Relaxed structures from a DFT study of As on Ge's site next to interstitial F in Ge (Fd-3m); at the measured lattice

They can include metastable forms, forms that only their symmetry keeps from distorting, and reference structures, such as a clean host or a free molecule. Many lattices were held, and may come from another functional. Learned potentials proposed many of the starting structures, and made any amorphous part.

A supercell with the defect (1 As, 1 F and 63 Ge atoms), relaxed in r2SCAN:
65
Lattice="-11.3141 0.0001 0 -0.0001 11.3155 0 0 0 -11.3156" pbc="T T T"
As -4.887 6.428 -10.672
Ge -10.587 0.728 -10.605
Ge -4.948 0.703 -10.611
Ge -7.775 3.54 -10.583
Ge -2.127 3.532 -10.609
Ge -10.611 6.367 -10.611
Ge -7.783 9.189 -10.609
Ge -2.089 9.226 -10.531
Ge -6.369 2.104 -9.188
Ge -0.707 2.122 -9.188
Ge -9.21 4.946 -9.189
Ge -3.549 4.947 -9.191
Ge -6.368 7.766 -9.191
Ge -0.694 7.774 -9.168
Ge -9.192 10.608 -9.188
Ge -3.541 10.622 -9.168
Ge -7.789 0.697 -7.769
Ge -2.12 0.715 -7.77
Ge -10.617 3.525 -7.769
Ge -4.976 3.539 -7.782
Ge -7.775 6.339 -7.782
Ge -2.127 6.365 -7.776
Ge -10.599 9.195 -7.77
Ge -4.95 9.188 -7.776
Ge -9.205 2.11 -6.353
Ge -3.534 2.141 -6.384
Ge -0.706 4.945 -6.366
Ge -9.174 7.781 -6.384
Ge -3.532 7.783 -6.367
Ge -6.369 10.609 -6.366
Ge -0.713 10.603 -6.366
Ge -6.369 4.946 -6.347
Ge -4.953 0.727 -4.971
Ge -2.119 3.527 -4.959
Ge -10.587 6.361 -4.971
Ge -7.788 9.196 -4.959
Ge -2.124 9.191 -4.958
Ge -10.62 0.694 -4.938
Ge -7.789 3.525 -4.94
Ge -4.948 6.367 -4.946
Ge -0.687 7.766 -3.556
Ge -3.549 10.628 -3.556
Ge -6.369 2.123 -3.536
Ge -0.712 2.124 -3.531
Ge -9.192 4.945 -3.536
Ge -3.54 4.925 -3.55
Ge -6.39 7.775 -3.55
Ge -9.19 10.603 -3.531
Ge -2.089 6.286 -2.154
Ge -5.029 9.226 -2.154
Ge -7.788 0.715 -2.123
Ge -2.123 0.713 -2.12
Ge -10.599 3.527 -2.123
Ge -4.949 3.532 -2.117
Ge -7.782 6.366 -2.117
Ge -10.601 9.192 -2.12
F -2.199 9.116 -2.043
Ge -3.353 7.962 -0.889
Ge -9.173 2.142 -0.707
Ge -3.532 2.123 -0.711
Ge -6.366 4.948 -0.694
Ge -0.693 4.925 -0.702
Ge -9.191 7.783 -0.711
Ge -6.39 10.622 -0.702
Ge -0.686 10.629 -0.694

A supercell with the defect (1 As, 1 F and 63 Ge atoms), relaxed in HSE06:
65
Lattice="-11.3141 0.0001 0 -0.0001 11.3155 0 0 0 -11.3156" pbc="T T T"
As -4.89 6.425 -10.669
Ge -10.593 0.722 -10.605
Ge -4.948 0.703 -10.611
Ge -7.777 3.538 -10.587
Ge -2.127 3.532 -10.609
Ge -10.611 6.367 -10.611
Ge -7.782 9.188 -10.61
Ge -2.093 9.223 -10.531
Ge -6.366 2.109 -9.192
Ge -0.707 2.123 -9.189
Ge -9.205 4.949 -9.192
Ge -3.549 4.949 -9.192
Ge -6.366 7.766 -9.193
Ge -0.694 7.774 -9.17
Ge -9.191 10.609 -9.189
Ge -3.541 10.621 -9.17
Ge -7.785 0.699 -7.773
Ge -2.121 0.714 -7.77
Ge -10.615 3.529 -7.773
Ge -4.972 3.537 -7.781
Ge -7.777 6.343 -7.781
Ge -2.127 6.366 -7.776
Ge -10.601 9.194 -7.77
Ge -4.949 9.188 -7.776
Ge -9.198 2.116 -6.359
Ge -3.535 2.136 -6.379
Ge -6.366 4.949 -6.352
Ge -0.707 4.946 -6.366
Ge -9.178 7.78 -6.379
Ge -3.531 7.784 -6.366
Ge -6.369 10.609 -6.367
Ge -0.71 10.606 -6.367
Ge -4.953 0.721 -4.965
Ge -2.121 3.527 -4.958
Ge -10.593 6.362 -4.965
Ge -7.788 9.195 -4.958
Ge -2.123 9.193 -4.956
Ge -10.614 0.7 -4.943
Ge -7.786 3.529 -4.943
Ge -4.948 6.367 -4.947
Ge -0.692 7.769 -3.551
Ge -3.546 10.623 -3.551
Ge -6.369 2.123 -3.537
Ge -0.71 2.124 -3.534
Ge -9.191 4.946 -3.536
Ge -3.54 4.926 -3.549
Ge -6.389 7.775 -3.549
Ge -9.191 10.606 -3.534
Ge -2.093 6.287 -2.15
Ge -5.028 9.222 -2.15
Ge -7.788 0.714 -2.123
Ge -2.122 0.712 -2.121
Ge -10.6 3.527 -2.123
Ge -4.949 3.532 -2.116
Ge -7.782 6.366 -2.117
Ge -10.602 9.193 -2.121
F -2.201 9.114 -2.038
Ge -3.356 7.959 -0.886
Ge -9.178 2.136 -0.708
Ge -3.531 2.123 -0.712
Ge -6.365 4.949 -0.694
Ge -0.694 4.926 -0.702
Ge -9.191 7.784 -0.712
Ge -6.388 10.621 -0.702
Ge -0.691 10.624 -0.696

A supercell with the defect (1 As, 1 F and 63 Ge atoms), relaxed in PBEsol:
65
Lattice="-11.3141 0.0001 0 -0.0001 11.3155 0 0 0 -11.3156" pbc="T T T"
As -4.885 6.43 -10.673
Ge -10.595 0.719 -10.605
Ge -4.946 0.704 -10.612
Ge -7.778 3.537 -10.586
Ge -2.125 3.532 -10.609
Ge -10.61 6.369 -10.612
Ge -7.783 9.19 -10.609
Ge -2.094 9.221 -10.532
Ge -6.366 2.108 -9.192
Ge -0.706 2.122 -9.189
Ge -9.207 4.949 -9.192
Ge -3.546 4.946 -9.19
Ge -6.369 7.769 -9.19
Ge -0.693 7.775 -9.17
Ge -9.192 10.609 -9.189
Ge -3.541 10.622 -9.17
Ge -7.786 0.699 -7.772
Ge -2.121 0.714 -7.77
Ge -10.616 3.529 -7.772
Ge -4.973 3.537 -7.78
Ge -7.778 6.342 -7.78
Ge -2.125 6.365 -7.776
Ge -10.6 9.195 -7.77
Ge -4.95 9.19 -7.776
Ge -9.198 2.116 -6.359
Ge -3.536 2.135 -6.379
Ge -6.366 4.949 -6.35
Ge -0.706 4.945 -6.366
Ge -9.179 7.779 -6.379
Ge -3.53 7.785 -6.369
Ge -6.369 10.609 -6.366
Ge -0.709 10.606 -6.368
Ge -4.953 0.718 -4.962
Ge -2.12 3.526 -4.958
Ge -10.596 6.362 -4.962
Ge -7.788 9.195 -4.958
Ge -2.122 9.193 -4.958
Ge -10.614 0.7 -4.943
Ge -7.786 3.529 -4.942
Ge -4.946 6.369 -4.947
Ge -6.369 2.122 -3.537
Ge -0.709 2.125 -3.534
Ge -9.192 4.945 -3.537
Ge -3.54 4.926 -3.55
Ge -6.389 7.775 -3.55
Ge -0.696 7.773 -3.548
Ge -9.19 10.606 -3.534
Ge -3.542 10.62 -3.548
Ge -7.788 0.714 -2.123
Ge -2.122 0.714 -2.122
Ge -10.6 3.526 -2.123
Ge -4.95 3.532 -2.118
Ge -2.094 6.287 -2.149
Ge -7.783 6.365 -2.118
F -2.193 9.123 -2.051
Ge -10.6 9.193 -2.122
Ge -5.028 9.221 -2.149
Ge -3.367 7.948 -0.876
Ge -9.178 2.136 -0.706
Ge -3.53 2.125 -0.713
Ge -6.368 4.947 -0.697
Ge -0.693 4.927 -0.702
Ge -9.189 7.785 -0.713
Ge -6.388 10.623 -0.702
Ge -0.695 10.62 -0.7

A supercell with the defect (1 As, 1 F and 63 Ge atoms), relaxed in RPBE:
65
Lattice="-11.3141 0.0001 0 -0.0001 11.3155 0 0 0 -11.3156" pbc="T T T"
As -4.889 6.426 -10.669
Ge -10.591 0.723 -10.603
Ge -4.945 0.705 -10.613
Ge -7.777 3.538 -10.584
Ge -2.125 3.532 -10.609
Ge -10.61 6.37 -10.613
Ge -7.782 9.191 -10.609
Ge -2.096 9.219 -10.532
Ge -6.366 2.106 -9.192
Ge -0.706 2.123 -9.188
Ge -9.208 4.949 -9.192
Ge -3.545 4.945 -9.189
Ge -6.369 7.77 -9.189
Ge -0.693 7.774 -9.17
Ge -9.191 10.609 -9.188
Ge -3.541 10.622 -9.17
Ge -7.786 0.699 -7.773
Ge -2.12 0.714 -7.771
Ge -10.615 3.529 -7.773
Ge -4.974 3.538 -7.781
Ge -7.777 6.341 -7.781
Ge -2.125 6.365 -7.776
Ge -10.6 9.195 -7.771
Ge -4.95 9.19 -7.776
Ge -9.198 2.116 -6.359
Ge -3.535 2.137 -6.38
Ge -0.706 4.945 -6.366
Ge -9.177 7.78 -6.38
Ge -3.53 7.785 -6.369
Ge -6.369 10.609 -6.366
Ge -0.709 10.606 -6.368
Ge -6.366 4.949 -6.349
Ge -4.955 0.723 -4.967
Ge -2.12 3.527 -4.958
Ge -10.591 6.359 -4.967
Ge -7.787 9.196 -4.958
Ge -2.122 9.193 -4.959
Ge -10.614 0.7 -4.944
Ge -7.786 3.529 -4.942
Ge -4.945 6.37 -4.948
Ge -3.541 4.926 -3.55
Ge -6.389 7.774 -3.55
Ge -0.691 7.767 -3.553
Ge -3.548 10.624 -3.553
Ge -6.369 2.123 -3.536
Ge -0.709 2.125 -3.534
Ge -9.191 4.945 -3.536
Ge -9.189 10.606 -3.534
Ge -7.787 0.714 -2.123
Ge -2.122 0.715 -2.122
Ge -10.6 3.527 -2.123
Ge -4.95 3.532 -2.119
Ge -2.096 6.287 -2.148
Ge -7.782 6.365 -2.119
F -2.187 9.127 -2.055
Ge -10.599 9.194 -2.122
Ge -5.028 9.219 -2.148
Ge -3.387 7.928 -0.856
Ge -9.177 2.138 -0.707
Ge -3.53 2.126 -0.713
Ge -6.368 4.946 -0.698
Ge -0.693 4.927 -0.701
Ge -9.189 7.785 -0.713
Ge -6.388 10.623 -0.701
Ge -0.69 10.625 -0.695
